{"compound": "Ge3 O1 Ti5", "space_group": "#193", "system": "Mn substitutional on Ti (Mn_{Ti}) (8-fold site), 1 out of 20", "method": "r²SCAN+SOC", "density of electronic states g(E) within roughly 0.4 eV on either side of the Fermi level [states/eV per atom]": 0.565}
{"compound": "Al2 Ga3 In3 P8", "space_group": "#6", "system": "Hg substitutional on Ga (Hg_{Ga}) (site 1 of 3), 1 out of 6", "method": "DFT-r2SCAN", "lattice constant a [Å]": 6.949, "lattice parameter b [Å]": 3.988, "unit-cell edge length c [Å]": 13.26, "mean distance between the dopant and its 4 nearest neighbours [Å]": 2.513, "change in average atomic volume [%]": 1.198}
{"compound": "TiP2O6F2", "space_group": "P-3m1", "system": "sheet, 1 layer", "method": "r²SCAN+D3(BJ)", "electron affinity (EA) [eV]": 5.33}
{"compound": "Pt9 Sc2 Zn1", "space_group": "#123", "system": "neutral vacant Pt site (Va_{Pt}) (site 2 of 4), 24-atom simulation cell", "method": "MVS", "density of electronic states g(E) within roughly 0.4 eV on either side of the Fermi level [states/eV per atom]": 0.603}
{"compound": "C2 Cr1 Mo1", "space_group": "#194", "system": "Co substitutional on Cr (Co_{Cr}), 25% Co-doped", "method": "TPSS", "density of electronic states g(E) within roughly 0.4 eV on either side of the Fermi level [states/eV per atom]": 0.573}
{"compound": "Cs2NaLaBr4Cl2", "space_group": "I4/mmm", "method": "DFT-PBEsol", "mass per unit volume [g cm⁻³]": 3.775, "avg. NN distance rNN [Å]": 3.021, "lattice constant a [Å]": 8.151, "unit-cell edge length c [Å]": 10.84, "avg. distance from Cl to its 2 NNs [Å]": 2.709, "avg. distance from Br to its 2 NNs [Å]": 2.882}
{"compound": "Zr5NbC6", "space_group": "C2/m", "system": "neutral B interstitial, 36-atom cell, from the pure elements", "method": "DFT-HSE06", "remark": "doubtful: it includes the strain energy of another functional's geometry", "formation energy [eV]": 2.20}
{"compound": "delta′-niobium mononitride", "space_group": "#194", "system": "F substitutional on N (F_{N}), 1 out of 18", "method": "SOGGA", "remark": "doubtful: it includes the strain energy of another functional's geometry", "substitution energy [eV]": 2.24}
{"compound": "S4 Sn1 W1", "space_group": "#59", "system": "sheet, 3-layer", "method": "r²SCAN+rVV10+SOC", "cleavage energy [J m⁻²]": 0.37}
{"compound": "Zr2Co2Sn", "system": "(100) film, about 11 Å thick (on the ordered crystal's own axes), with Ir for the outermost Co", "method": "SOGGA", "density of electronic states g(E) within roughly 0.2 eV on either side of the Fermi level [states/eV per atom]": 0.666}
{"compound": "LiAgHgSiSe4", "space_group": "Pc", "method": "PET-MAD-S 1.6 (machine-learned potential)", "incompressibility [GPa]": 41}
{"compound": "Mg3Y3Cu2Ga", "space_group": "P31m", "system": "neutral Ga-on-Mg antisite, 27-atom cell, from the pure elements", "method": "SOGGA", "remark": "doubtful: it includes the strain energy of another functional's geometry", "formation energy [eV]": -0.77}